clean Mo(110), tricarbonyl(trimethylenemethane)ruthenium adsorbed on a full inhibitor layer of 3-hexyne (bound by hexyne → C6H9* + ½ H2; 3.3 per nm²), in-plane cell area 1.54 nm² by r2SCAN+rVV10 (remark: not checked against measurements) → E_ads of the molecule (negative = bound) -0.50 eV
OH-terminated amorphous SiO2 (4.1 OH nm⁻²), HfCl4 adsorbed on a full inhibitor layer of tris(dimethylamino)(methyl)silane (bound by SiMe(NMe2)3 + H* → SiC5H15N2* + C2H7N; 1.4 per nm²), less one molecule per cell,, in-plane cell area 1.45 nm² by optB88-vdW//r2SCAN+rVV10 (remark: not checked against measurements; one patch of a glass that a learned potential made; the slab has a lower form) → E_ads of the molecule (negative = bound) -1.46 eV